Relaxed structures from a DFT study of Li on Al's site in GaAlSb2 (P-4m2)

They can include metastable forms and reference structures, such as a clean host or a free molecule. Learned potentials proposed many of the starting structures, and made any amorphous part.

A periodic cell (Al11Ga12LiSb24, charge -2), relaxed in r2SCAN+rVV10 with forces of up to 0.10 eV/Å left:
48
Lattice="-4.3383 -8.6766 -6.1288 4.3383 -8.6766 6.1288 -8.6766 4.3383 6.1288" pbc="T T T"
Al -6.473 -6.51 -3.133
Al -2.157 -10.82 -3.005
Li -2.164 -6.513 -3.04
Sb -2.168 -8.627 -1.573
Sb -2.158 -4.392 -1.569
Sb -2.179 -13.031 -1.544
Sb -6.488 -8.649 -1.519
Sb -6.479 -4.365 -1.538
Ga -0.04 -17.297 0.023
Ga -0.037 -13.083 0.027
Ga -8.679 -8.654 -0.009
Ga -4.277 -8.706 -0.012
Ga -0.063 -8.722 -0.014
Ga -8.628 -4.284 0.019
Ga -4.275 -4.297 -0.023
Ga -0.062 -4.274 -0.005
Sb -4.356 -10.858 1.544
Sb 0.012 -10.878 1.524
Sb -8.678 -6.49 1.529
Sb -4.336 -6.499 1.497
Sb 0.007 -6.499 1.47
Sb -4.326 -2.154 1.544
Sb 0.033 -2.131 1.542
Sb 0.078 -15.195 1.568
Sb -8.735 -2.171 1.568
Al -2.153 -6.497 3.031
Al 2.15 -6.509 3.042
Al -6.535 -2.154 3.021
Al -6.517 -10.858 3.101
Al -2.16 -10.862 3.066
Al 2.152 -10.882 3.118
Al -6.496 -6.512 3.066
Al -2.144 -2.143 3.074
Sb -6.51 -13.027 4.64
Sb -6.513 -8.673 4.625
Sb -2.167 -8.662 4.576
Sb 2.162 -8.671 4.577
Sb -6.534 -4.326 4.594
Sb -2.178 -4.336 4.596
Sb -6.534 -0.002 4.61
Ga -4.309 -8.734 6.149
Ga -0.002 -8.676 6.123
Ga -4.361 -4.348 6.127
Ga -0.004 -4.344 6.132
Sb -4.367 -6.524 7.65
Sb -4.333 -2.163 7.646
Sb -0.027 -6.511 7.66
Al -2.2 -6.502 9.204

A periodic cell (Al23Ga24LiSb48, charge -2), relaxed in r2SCAN+rVV10:
96
Lattice="8.6766 0 -12.2576 4.3383 13.0149 -6.1288 8.6766 4.3383 12.2576" pbc="T T T"
Al 10.871 10.854 -15.314
Sb 10.848 8.677 -13.772
Sb 10.873 13.031 -13.782
Sb 15.183 13.061 -13.824
Ga 13.08 12.983 -12.276
Ga 8.68 8.661 -12.237
Ga 13.018 8.655 -12.234
Sb 17.345 15.181 -10.769
Sb 8.728 2.169 -10.69
Sb 8.695 6.486 -10.726
Sb 12.993 6.478 -10.729
Sb 8.677 10.849 -10.732
Sb 13.008 10.834 -10.725
Li 10.847 2.158 -9.19
Al 6.523 6.503 -9.186
Al 10.851 10.848 -9.187
Al 15.183 10.836 -9.189
Al 6.509 10.863 -9.177
Al 10.846 6.484 -9.13
Sb 6.534 4.325 -7.655
Sb 10.847 4.281 -7.703
Sb 10.852 13.018 -7.665
Sb 15.189 13.018 -7.658
Sb 6.513 8.68 -7.644
Sb 10.839 8.693 -7.645
Sb 15.179 8.67 -7.642
Sb 6.512 13.02 -7.622
Ga 8.744 4.369 -6.153
Ga 12.95 4.369 -6.153
Ga 4.362 0.004 -6.136
Ga 4.368 4.333 -6.131
Ga 4.343 8.696 -6.112
Ga 8.681 8.701 -6.105
Ga 13.004 8.683 -6.116
Ga 13.015 13.032 -6.136
Ga 17.355 13.019 -6.127
Ga 8.709 13.086 -6.103
Sb 4.346 2.167 -4.596
Sb 8.684 2.17 -4.638
Sb 4.341 6.507 -4.605
Sb 8.67 6.519 -4.6
Sb 13.025 6.515 -4.591
Sb 17.358 10.848 -4.598
Sb 4.361 10.87 -4.601
Sb 8.658 10.88 -4.602
Sb 13.007 10.865 -4.607
Sb 13.039 15.19 -4.595
Sb 17.376 15.191 -4.602
Al 6.537 2.17 -3.076
Al 10.846 2.17 -3.088
Al 6.514 6.508 -3.059
Al 10.844 6.524 -3.064
Al 10.83 10.866 -3.065
Al 15.175 10.859 -3.068
Al 15.206 15.187 -3.061
Al 2.178 2.169 -3.042
Al 2.176 6.494 -3.047
Al 15.183 6.518 -3.048
Al 6.511 10.868 -3.005
Sb 2.171 4.336 -1.495
Sb 6.515 4.34 -1.537
Sb 10.848 4.34 -1.535
Sb 15.182 4.325 -1.537
Sb 6.5 8.663 -1.516
Sb 10.836 8.693 -1.519
Sb 15.183 8.698 -1.526
Sb 10.822 13.034 -1.523
Sb 15.185 13.02 -1.512
Ga 4.371 4.275 0.023
Ga 8.68 4.334 -0.007
Ga 13.017 4.347 -0.008
Ga 17.328 4.399 0.024
Ga 17.33 8.62 0.029
Ga 8.666 8.678 0.012
Ga 13.01 8.678 -0.001
Ga 8.611 12.983 -0.022
Ga 12.993 13.018 -0.007
Sb 8.662 6.501 1.528
Sb 12.993 6.509 1.53
Sb 8.69 10.841 1.546
Sb 13.023 10.849 1.528
Sb 13.016 15.186 1.527
Sb 4.29 2.175 1.572
Al 6.486 2.172 3.011
Al 15.209 6.508 3.009
Al 10.82 15.181 3.042
Al 6.486 6.495 3.068
Al 10.829 6.504 3.068
Al 10.856 10.838 3.08
Sb 6.484 4.324 4.606
Sb 10.846 4.339 4.618
Sb 10.857 8.67 4.622
Sb 10.851 13.02 4.608
Ga 8.655 4.342 6.124
Ga 8.676 8.672 6.137
Sb 8.681 6.506 7.667

A periodic cell (Al11Ga12LiSb24, charge -2), relaxed in HSE06:
48
Lattice="-4.3383 -8.6766 -6.1288 4.3383 -8.6766 6.1288 -8.6766 4.3383 6.1288" pbc="T T T"
Al -6.473 -6.509 -3.125
Al -2.159 -10.816 -3.009
Li -2.162 -6.51 -3.041
Sb -2.171 -8.633 -1.57
Sb -2.16 -4.382 -1.568
Sb -2.179 -13.024 -1.545
Sb -6.493 -8.655 -1.524
Sb -6.485 -4.361 -1.54
Ga -0.033 -17.298 0.027
Ga -0.035 -13.08 0.029
Ga -8.679 -8.656 -0.007
Ga -4.282 -8.703 -0.013
Ga -0.061 -8.718 -0.017
Ga -8.633 -4.284 0.02
Ga -4.279 -4.302 -0.023
Ga -0.058 -4.282 -0.008
Sb -4.351 -10.857 1.544
Sb 0.012 -10.873 1.527
Sb -8.676 -6.492 1.532
Sb -4.333 -6.502 1.506
Sb 0.003 -6.502 1.483
Sb -4.326 -2.156 1.543
Sb 0.028 -2.139 1.544
Sb 0.067 -15.192 1.572
Sb -8.727 -2.169 1.567
Al -2.156 -6.499 3.038
Al 2.148 -6.508 3.049
Al -6.534 -2.156 3.019
Al -6.517 -10.856 3.091
Al -2.158 -10.862 3.065
Al 2.155 -10.879 3.115
Al -6.495 -6.513 3.066
Al -2.148 -2.144 3.07
Sb -6.509 -13.021 4.628
Sb -6.513 -8.678 4.616
Sb -2.169 -8.667 4.574
Sb 2.165 -8.672 4.578
Sb -6.529 -4.327 4.587
Sb -2.178 -4.334 4.591
Sb -6.528 -0.003 4.603
Ga -4.313 -8.732 6.149
Ga -0.003 -8.675 6.122
Ga -4.36 -4.349 6.127
Ga -0.006 -4.345 6.132
Sb -4.34 -2.166 7.65
Sb -4.361 -6.523 7.655
Sb -0.022 -6.512 7.665
Al -2.194 -6.501 9.205

A periodic cell (Al11Ga12LiSb24, charge -1, net moment 1 μB), relaxed in HSE06:
48
Lattice="-4.3383 -8.6766 -6.1288 4.3383 -8.6766 6.1288 -8.6766 4.3383 6.1288" pbc="T T T"
Al -6.49 -6.509 -3.134
Li -2.174 -6.505 -3.059
Al -2.165 -10.803 -3.044
Sb -2.188 -13.014 -1.546
Sb -6.504 -8.651 -1.525
Sb -2.182 -8.631 -1.539
Sb -6.497 -4.359 -1.542
Sb -2.171 -4.366 -1.531
Ga -0.032 -17.296 0.003
Ga -0.037 -13.083 0.006
Ga -4.307 -8.698 -0.007
Ga -0.049 -8.709 -0.021
Ga -8.641 -4.279 0.011
Ga -4.307 -4.31 -0.018
Ga -0.039 -4.294 -0.014
Sb -4.356 -10.862 1.543
Sb -0.005 -10.882 1.518
Sb -8.678 -6.487 1.528
Sb -4.348 -6.503 1.518
Sb -0.003 -6.503 1.496
Sb -4.329 -2.149 1.542
Sb 0.012 -2.13 1.537
Sb 0.053 -15.191 1.576
Sb -8.738 -2.166 1.578
Al -2.167 -6.498 3.037
Al 2.151 -6.506 3.037
Al -6.536 -2.158 3.009
Al -6.521 -10.853 3.081
Al -2.166 -10.86 3.058
Al 2.153 -10.886 3.07
Al -6.508 -6.513 3.069
Al -2.157 -2.145 3.067
Sb -6.51 -13.02 4.624
Sb -6.516 -8.682 4.616
Sb -2.176 -8.668 4.571
Sb 2.159 -8.683 4.578
Sb -6.531 -4.323 4.587
Sb -2.186 -4.334 4.59
Sb -6.525 0 4.598
Ga -4.318 -8.737 6.137
Ga -0.011 -8.676 6.107
Ga -4.365 -4.343 6.117
Ga -0.015 -4.341 6.12
Ga -4.346 0.019 6.115
Sb -4.358 -6.525 7.644
Sb -4.342 -2.165 7.648
Sb -0.03 -6.511 7.656
Al -2.198 -6.5 9.193

A periodic cell (Al11Ga12LiSb24, charge -2), relaxed in DD-RSH-CAM:
48
Lattice="-4.3383 -8.6766 -6.1288 4.3383 -8.6766 6.1288 -8.6766 4.3383 6.1288" pbc="T T T"
Al -6.473 -6.509 -3.127
Al -2.158 -10.817 -3.007
Li -2.162 -6.51 -3.04
Sb -2.178 -13.025 -1.551
Sb -2.17 -8.629 -1.581
Sb -2.16 -4.386 -1.578
Sb -6.492 -8.653 -1.529
Sb -6.485 -4.363 -1.546
Ga -0.033 -17.297 0.028
Ga -0.034 -13.082 0.03
Ga -8.679 -8.656 -0.008
Ga -4.279 -8.703 -0.014
Ga -0.062 -8.719 -0.019
Ga -8.632 -4.282 0.021
Ga -4.277 -4.302 -0.024
Ga -0.059 -4.281 -0.009
Sb 0.012 -10.873 1.533
Sb -8.677 -6.492 1.537
Sb -4.334 -6.502 1.509
Sb 0.003 -6.502 1.485
Sb 0.031 -2.138 1.55
Sb 0.072 -15.193 1.583
Sb -4.353 -10.856 1.551
Sb -8.732 -2.169 1.577
Sb -4.325 -2.156 1.551
Al -2.156 -6.498 3.036
Al 2.148 -6.508 3.047
Al -6.535 -2.156 3.018
Al -6.518 -10.856 3.094
Al -2.159 -10.863 3.065
Al 2.155 -10.879 3.116
Al -6.495 -6.513 3.065
Al -2.146 -2.143 3.071
Sb -6.509 -13.022 4.625
Sb -6.513 -8.676 4.613
Sb -2.17 -8.666 4.567
Sb 2.165 -8.671 4.571
Sb -6.53 -4.326 4.582
Sb -2.178 -4.334 4.585
Sb -6.529 -0.004 4.598
Ga -0.002 -8.675 6.122
Ga -4.361 -4.349 6.127
Ga -0.005 -4.345 6.133
Ga -4.313 -8.734 6.151
Sb -4.363 -6.523 7.661
Sb -0.024 -6.513 7.671
Sb -4.339 -2.166 7.655
Al -2.197 -6.501 9.206

A periodic cell (Al11Ga12LiSb24, charge -1, net moment 1 μB), relaxed in DD-RSH-CAM:
48
Lattice="-4.3383 -8.6766 -6.1288 4.3383 -8.6766 6.1288 -8.6766 4.3383 6.1288" pbc="T T T"
Al -6.49 -6.509 -3.136
Li -2.174 -6.505 -3.056
Al -2.164 -10.803 -3.042
Sb -2.186 -13.015 -1.553
Sb -2.182 -8.628 -1.551
Sb -6.502 -8.649 -1.53
Sb -6.496 -4.361 -1.548
Sb -2.17 -4.37 -1.543
Ga -0.033 -17.295 0.005
Ga -0.037 -13.086 0.008
Ga -4.304 -8.699 -0.009
Ga -0.051 -8.71 -0.023
Ga -8.64 -4.277 0.012
Ga -4.305 -4.309 -0.019
Ga -0.041 -4.293 -0.015
Sb -4.357 -10.861 1.55
Sb -0.005 -10.882 1.523
Sb -8.678 -6.487 1.534
Sb -4.348 -6.503 1.522
Sb -0.002 -6.503 1.498
Sb -4.328 -2.149 1.549
Sb 0.014 -2.129 1.543
Sb 0.058 -15.192 1.588
Sb -8.743 -2.166 1.591
Al -2.166 -6.497 3.034
Al 2.15 -6.506 3.036
Al -6.537 -2.158 3.009
Al -6.522 -10.853 3.084
Al -2.166 -10.86 3.058
Al 2.152 -10.886 3.071
Al -6.508 -6.512 3.069
Al -2.155 -2.144 3.067
Sb -6.51 -13.021 4.621
Sb -6.516 -8.681 4.612
Sb -2.176 -8.667 4.564
Sb 2.159 -8.682 4.57
Sb -6.532 -4.322 4.582
Sb -2.186 -4.334 4.584
Sb -6.527 -0.001 4.593
Ga -4.317 -8.739 6.138
Ga -0.01 -8.677 6.107
Ga -4.365 -4.344 6.117
Ga -0.014 -4.341 6.12
Ga -4.346 0.019 6.114
Sb -4.36 -6.526 7.65
Sb -0.032 -6.512 7.663
Sb -4.341 -2.165 7.654
Al -2.2 -6.5 9.193
